{"compound": "Al₂As₄GeZn", "space_group": "I4̄2m", "method": "hybrid DFT (HSE06)", "net magnetic moment [μB/atom]": 0.0}
{"compound": "GeRe₂SiW₁₀", "space_group": "Pmma", "method": "DFT (r2SCAN)", "net magnetic moment [μB/atom]": 0.0}
{"compound": "Ba4Al6O12(O2)", "space_group": "Fmm2", "method": "DFT (r2SCAN)", "net magnetic moment [μB/atom]": 0.0}
{"compound": "B₂BiNa₃O₆", "space_group": "P2₁/c", "method": "DFT (r2SCAN)", "net magnetic moment [μB/atom]": 0.0}
{"compound": "ordered Cd₀.₇₅Zn₀.₂₅Te", "space_group": "P4̄3m", "method": "HSEsol", "net magnetic moment [μB/atom]": 0.0}
{"compound": "Cs₃O₅V", "space_group": "Cm", "method": "DFT (r2SCAN)", "net magnetic moment [μB/atom]": 0.0}
{"compound": "Mo₃SbSe₅", "space_group": "Cm", "method": "r2SCAN+rVV10", "net magnetic moment [μB/atom]": 0.0}
{"compound": "CrTa16Mo7O48", "space_group": "P-1", "method": "r2SCAN+U", "remark": "the magnetic order is undecided", "net magnetic moment [μB/atom]": 0.1}